Computed values

r²SCAN molecular dynamics predicts that a struck P lattice atom in InP (No. 216) (4-fold coordinated by In, 144 atoms in the cell, 0 K, knock-on direction ≈3° from [110] and 33° from an outward bond vector, P atom 4.2 Å ahead and 0.2 Å off that line) (remark: not checked against measurements; may be off, as a trajectory didn't conserve energy well; from the kinematics of one head-on collision with a free atom) has a minimum Xe ion energy to give the threshold recoil (for any lasting damage) of 26.5 eV and a minimum electron energy to give the threshold recoil (for any lasting damage) of 194 keV. r²SCAN molecular dynamics gives a recoiling B atom in BN (hexagonal BN structure, bonded to 3 N, 192-atom cell at 0 K, at r2SCAN+rVV10's lattice, kicked along [1 -0.49 -0.51 -0.02], 31° from pointing at a bonded neighbour, on a line that passes 0.1 Å from the B atom 2.5 Å ahead) (remark: not checked against measurements; from the kinematics of one head-on collision with a free atom) a minimum Xe ion energy to give the threshold recoil (for any lasting damage) of 229 eV and a minimum electron energy to give the threshold recoil (for any lasting damage) of 254 keV.